## HfTiRu (space group Imma, no. 74)
r2SCAN results
absorptive part of the interband relative permittivity at 3 eV: 22
absorptive part of the interband relative permittivity at 5 eV: 11